According to LAK on r2SCAN geometries, a Ga atom (neighbours O at 1.84, 1.86 and 1.91 Å; nearest metal Zn at 2.70 Å; 1.58 Å from the defect) with the most spin in its sphere at an O vacancy (charge +1; the missing O was bonded to 2 Ga and 3 Zn; nearest metals Ga at 1.6 Å, Zn at 2.3 Å, Zn at 2.4 Å, Ga at 2.4 Å and Zn at 2.4 Å) in low-density a-InGaZnO4 (ρ = 5.53 g/cm³) (remark: a learned potential made the glass; this form is never the stable one in HSE06) has a net s spin on the atom (in its PAW sphere) of 0.087 electrons, a net p spin on the atom (in its PAW sphere) of 0.083 electrons and a net d spin on the atom (in its PAW sphere) of 0.014 electrons.
At the HSE06//r2SCAN+rVV10 level, the removal of one surface atom as ZrBr4(g) on HBr/m-ZrO2(-111) at a coverage of 5.3 HBr per nm², starting from the clean surface (lateral cell area of 1.33 nm²) (remark: not checked against measurements; a rebuilt layer, which a real surface needn't reach; an upper bound) shows a removal energy (at the easiest site found, with any ligands taken from the surface) of 5.20 eV.
At the r2SCAN level, the (111) surface of NiAl in Pm-3m (16.5 Å slab, relaxed in the 1×1 cell, cut between atomic planes 0.83 Å apart, with Ni outermost on one side and Al on the other, on the side cut with Al outermost, for the Ni atom 0.84 Å below the outermost atom) shows an outward displacement from the bulk site of -0.06 Å, a lateral displacement from the bulk site of 0.00 Å, a Bader charge of -2.35 e and a shortest Ni-Al distance of 2.416 Å.
According to r2SCAN+rVV10, the etch step (*Si)2SiCl2 + H(g) → (*Si)SiHCl2 + *Si• (H• breaking the Si-Si back bond; once the site has reacted with 1 Cl2) on Si(100)-(2×1):Cl with one Cl on each dimer atom (lateral cell area of 1.18 nm²) (remark: includes the strain of a crowded layer) has a zero-point correction to the adsorption energy before reaction of 0.02 eV and a zero-point correction to the reaction energy (from the separated reactants to the product) of 0.22 eV.
According to transition-state theory on r2SCAN+rVV10 (no better than guessing on published processes), the initial uptake of WF6 with no inhibitor on TiN(111) bearing a full monolayer of O on the next N sites, one third of them capped with H, vs. amorphous SiO2 at 4.1 OH/nm² (precursor pressure at the surface 10 Pa) (remark: this method missed its lab check on sticking probabilities; first steps on ideal surfaces, not a film's selectivity; one patch of a glass that a learned potential made; the slab has a lower form; this approach missed its lab check on selectivity) has a log10 of the uptake rate on oxidised TiN over that on SiO2 (250 °C) of 3.8, a log10 of the uptake rate on oxidised TiN over that on SiO2 (400 °C) of 3.3 and a log10 of the uptake rate on oxidised TiN over that on SiO2 (550 °C) of 3.0.
At the r2SCAN-D4//ωB97X-D3(BJ) level, the gas-phase dissociative ionization e⁻ + c-C3F6 → C3F5 (SMILES F[C]1C(F)(F)C1(F)F) + F⁺ + 2 e⁻ (parent molecule: hexafluorocyclopropane) shows a thermochemical threshold energy at 0 K of 22.34 eV.
According to ωB97M-V//PBE0-D3(BJ), the gas-phase reaction SnMe3(OtBu) → SnMe2(OtBu) + Me has a bond dissociation enthalpy at 298 K of 289.2 kJ/mol, a Gibbs energy of reaction at 298 K and 1 bar of 241 kJ/mol, a Gibbs energy of reaction at 500 K and 1 bar of 208 kJ/mol and a Gibbs energy of reaction at 700 K and 1 bar of 175 kJ/mol.
At the rev-vdW-DF2 level, the reaction Rh(EtCp)(cod)(g) + 39/2 H2(g) → Rh(s) + 15 CH4(g) (cod: 1,5-cyclooctadiene) (remark: this method missed its lab check, putting depositions too far uphill) shows an electronic reaction energy of -15.00 eV, a reaction free energy with each gas at 1 bar (200 °C) of -10.27 eV, a reaction free energy with each gas at 1 bar (300 °C) of -9.85 eV and a reaction free energy with each gas at 1 bar (400 °C) of -9.37 eV.